DFT (r2SCAN) gives PtYZn<sub>3</sub> (space group Cmcm) an electric field gradient V<sub>zz</sub> at Pt of -14.6 ×10²¹ V/m² and a quadrupole asymmetry parameter for platinum of 0.16.
r²SCAN+rVV10 shifted to the HSE06 gap predicts that CaSnSe2 (space group P4/nmm) has an α<sub>direct</sub> at λ = 589 nm of 42 per μm and an ideal solar conversion efficiency of a 0.5 micron thick PV cell without phonon-assisted absorption of 20.1 %.
DFT (r2SCAN) predicts that CaLaIrCu (space group Amm2) has a quadrupole asymmetry parameter for lanthanum of 0.90.
r²SCAN+U+rVV10 gives Bi<sub>3</sub>Mn<sub>4</sub>NO<sub>15</sub> (space group P312) a one-dimensional rms displacement of Bi atoms at 298 K of 0.075 Å, a one-dimensional rms displacement of Mn atoms at 298 K of 0.065 Å, a one-dimensional rms displacement of N atoms at 298 K of 0.115 Å and a one-dimensional rms displacement of O atoms at 298 K of 0.111 Å.